Simulation summary

Crystal	Space group	Theory	Result
Mg6PtAu2	P-62m	r2SCAN	total DOS at the Fermi energy calculated with SOC 0.32 per eV per atom
ScMn2SiC	Cmcm	r2SCAN	electric field gradient V_zz at Sc 0.45 ×10²¹ V/m²; asymmetry parameter of the electric field gradient at Sc 0.79; modulus of the scandium nuclear quadrupole coupling e²Qq/h 2.38 MHz; highest NQR transition frequency for Sc 0.476 MHz; electric field gradient V_zz at Mn 2.77 ×10²¹ V/m²; asymmetry parameter of the electric field gradient at Mn 0.91
TiPd2In2	Pmmn	r2SCAN	3d-projected electron count per Ti site in the occupied bands 2.7; occupied Ti 3d band center relative to the Fermi level -1.83 eV; 4d-projected electron count per Pd site in the occupied bands 9.3; occupied Pd 4d band center relative to the Fermi level -3.64 eV; 5s-projected electron count per In site in the occupied bands 1.1; occupied In 5s band center relative to the Fermi level -5.87 eV
Rb3Np2ZrSe6	C2/m	r²SCAN+rVV10	average partial charge on rubidium by Bader partitioning 0.78 e; average partial charge on neptunium by Bader partitioning 1.76 e; average partial charge on zirconium by Bader partitioning 1.87 e; average partial charge on selenium by Bader partitioning -1.29 e